According to r2SCAN, Zn₂Ga₈Sn (Cmmm) has a volume-normalised absorption cross-section of a small spherical particle in water over 400–700 nm of 8.3 μm²/μm³ and a volume-normalised absorption cross-section of a small spherical particle in water over 700–1350 nm of 2.0 μm²/μm³. At the r2SCAN level, Cu₂PdTe₄ (Imma) shows a volume-normalised absorption cross-section of a small spherical particle in water over 400–700 nm of 35 μm²/μm³ and a volume-normalised absorption cross-section of a small spherical particle in water over 700–1350 nm of 5.7 μm²/μm³. At the r2SCAN level, SrZnGe₂ (Cmcm) shows a volume-normalised absorption cross-section of a small spherical particle in water over 400–700 nm of 19 μm²/μm³ and a volume-normalised absorption cross-section of a small spherical particle in water over 700–1350 nm of 5.0 μm²/μm³. At the r2SCAN level, Sc₂HfRh₃ (P4/mmm) shows a volume-normalised absorption cross-section of a small spherical particle in water over 400–700 nm of 20 μm²/μm³ and a volume-normalised absorption cross-section of a small spherical particle in water over 700–1350 nm of 7.7 μm²/μm³. At the r2SCAN level, Nb₆RhPt₅ (Immm) shows a volume-normalised absorption cross-section of a small spherical particle in water over 400–700 nm of 12 μm²/μm³ and a volume-normalised absorption cross-section of a small spherical particle in water over 700–1350 nm of 4.2 μm²/μm³. At the r2SCAN level, Sr₂MgPt₃Sb₄ (P4̄m2) shows a volume-normalised absorption cross-section of a small spherical particle in water over 400–700 nm of 18 μm²/μm³ and a volume-normalised absorption cross-section of a small spherical particle in water over 700–1350 nm of 9.9 μm²/μm³. According to r2SCAN, LiHfAl₆ (P4/mmm) has a volume-normalised absorption cross-section of a small spherical particle in water over 400–700 nm of 8.0 μm²/μm³ and a volume-normalised absorption cross-section of a small spherical particle in water over 700–1350 nm of 4.2 μm²/μm³. At the r2SCAN level, MoMnGe (I4/mmm) shows a volume-normalised absorption cross-section of a small spherical particle in water over 400–700 nm of 13 μm²/μm³ and a volume-normalised absorption cross-section of a small spherical particle in water over 700–1350 nm of 5.5 μm²/μm³. At the r2SCAN level, WNiRhIr (I4̄m2) shows a volume-normalised absorption cross-section of a small spherical particle in water over 400–700 nm of 6.8 μm²/μm³ and a volume-normalised absorption cross-section of a small spherical particle in water over 700–1350 nm of 4.0 μm²/μm³. At the r2SCAN level, SrCa₂Pt₉ (R3̄m) shows a volume-normalised absorption cross-section of a small spherical particle in water over 400–700 nm of 17 μm²/μm³ and a volume-normalised absorption cross-section of a small spherical particle in water over 700–1350 nm of 4.0 μm²/μm³. According to r2SCAN, Y₃Si₅ (Fdd2) has a volume-normalised absorption cross-section of a small spherical particle in water over 400–700 nm of 13 μm²/μm³ and a volume-normalised absorption cross-section of a small spherical particle in water over 700–1350 nm of 5.0 μm²/μm³. According to r2SCAN, Sr₄YTi₃O₁₂ (Im3̄m) has a volume-normalised absorption cross-section of a small spherical particle in water over 400–700 nm of 0.25 μm²/μm³ and a volume-normalised absorption cross-section of a small spherical particle in water over 700–1350 nm of 1.5 μm²/μm³. At the r²SCAN+rVV10 level, Y6As3TeSe2 (C2/m) shows a volume-normalised absorption cross-section of a small spherical particle in water over 400–700 nm of 8.6 μm²/μm³ and a volume-normalised absorption cross-section of a small spherical particle in water over 700–1350 nm of 24 μm²/μm³. According to r2SCAN, AcCuGa6 (P4/mmm) has a volume-normalised absorption cross-section of a small spherical particle in water over 400–700 nm of 9.9 μm²/μm³ and a volume-normalised absorption cross-section of a small spherical particle in water over 700–1350 nm of 4.0 μm²/μm³. According to r2SCAN, Pt₃Au₅ (Cmmm) has a volume-normalised absorption cross-section of a small spherical particle in water over 400–700 nm of 19 μm²/μm³ and a volume-normalised absorption cross-section of a small spherical particle in water over 700–1350 nm of 4.5 μm²/μm³. According to r2SCAN, MnRhSn (P6₃/mmc) has a volume-normalised absorption cross-section of a small spherical particle in water over 400–700 nm of 19 μm²/μm³ and a volume-normalised absorption cross-section of a small spherical particle in water over 700–1350 nm of 8.1 μm²/μm³. At the r2SCAN level, TiFeAl (Cmcm) shows a volume-normalised absorption cross-section of a small spherical particle in water over 400–700 nm of 13 μm²/μm³ and a volume-normalised absorption cross-section of a small spherical particle in water over 700–1350 nm of 5.3 μm²/μm³. According to r2SCAN, LaAu₂In (P6₃/mmc) has a volume-normalised absorption cross-section of a small spherical particle in water over 400–700 nm of 24 μm²/μm³ and a volume-normalised absorption cross-section of a small spherical particle in water over 700–1350 nm of 6.9 μm²/μm³. According to r2SCAN, Sc₃NbNi₈ (R3m) has a volume-normalised absorption cross-section of a small spherical particle in water over 400–700 nm of 15 μm²/μm³ and a volume-normalised absorption cross-section of a small spherical particle in water over 700–1350 nm of 2.9 μm²/μm³. According to r2SCAN, Sc₃RhIn₂GaGe₂ (Amm2) has a volume-normalised absorption cross-section of a small spherical particle in water over 400–700 nm of 9.7 μm²/μm³ and a volume-normalised absorption cross-section of a small spherical particle in water over 700–1350 nm of 3.6 μm²/μm³. At the r2SCAN level, NbW₂Si₆ (C222) shows a volume-normalised absorption cross-section of a small spherical particle in water over 400–700 nm of 6.6 μm²/μm³ and a volume-normalised absorption cross-section of a small spherical particle in water over 700–1350 nm of 2.2 μm²/μm³. At the r2SCAN level, Mg5ZrIr6 (Cmmm) shows a volume-normalised absorption cross-section of a small spherical particle in water over 400–700 nm of 19 μm²/μm³ and a volume-normalised absorption cross-section of a small spherical particle in water over 700–1350 nm of 7.0 μm²/μm³. At the r²SCAN+U+rVV10 level, K2AgCu2Cl6 (C2/m) shows a volume-normalised absorption cross-section of a small spherical particle in water over 400–700 nm of 4.9 μm²/μm³ and a volume-normalised absorption cross-section of a small spherical particle in water over 700–1350 nm of 7.9 μm²/μm³. At the r2SCAN level, ZrHg₂In (P4/mmm) shows a volume-normalised absorption cross-section of a small spherical particle in water over 400–700 nm of 13 μm²/μm³ and a volume-normalised absorption cross-section of a small spherical particle in water over 700–1350 nm of 3.9 μm²/μm³.